Within PBEsol, NaAlZrO4 (I-4) is found to have a C13 of 27.69 GPa, a C33 of 52.06 GPa, a C44 of 20.35 GPa, a Poisson's ratio ν_H in the Hill approximation of 0.279, a polycrystalline longitudinal sound velocity of 4.684 km/s and a transverse sound velocity v_t of the polycrystalline aggregate of 2.592 km/s.

Within HISS, FeIr₃Al₂ (P3̄m1) is found to have a DOS within ~0.4 eV of E_F of 0.142 states/eV per atom, a spin polarization near E_F of -16.56 % and a highest spin magnetic moment among all atomic sites of 3.667 Bohr magnetons.

Within PBEsol, Pb₂CGe (P4̄m2) (remark: without LO-TO splitting) is found to have an ω_max(Γ) of 436 cm⁻¹.

ZrIrAgIn (F-43m) (on the lattice of ZrIrCuIn) was studied in TM, where its DOS within ~0.2 eV of E_F equals 0.695 states/eV per atom and its mean Fermi speed equals 3.730 10⁵ m/s.

Within r²SCAN, CoCu₅ (Cmmm) is found to have a DOS within ~0.2 eV of E_F of 0.346 states/eV per atom, a spin polarization near E_F of -19.82 % and a highest spin magnetic moment among all atomic sites of 1.839 Bohr magnetons.

FrPbF₃ (R3c) was studied in PET-MAD-S 1.6 (machine-learned potential) (remark: doubtful), where its K_0 equals 47 GPa.

Within HSE06+D3(BJ), LaIBr₂ (Cmc2₁) is found to have a m_h* (harmonic average over directions) of 0.688 mₑ, a modulus of rigidity (Hill average) of 13.83 GPa, a Hill-averaged Young's modulus of 35.09 GPa, a highest Γ-point phonon frequency of the simulation cell of 169.4 cm⁻¹, a mixing energy relative to LaI₃ and LaBr₃ in the Cmcm structure of 12.52 meV/atom and a Poisson's ratio ν_H in the Hill approximation of 0.269.

Hg2CdZnO4 (I-42m) was studied in r²SCAN, where its ΔH_f equals -0.8 eV atom⁻¹.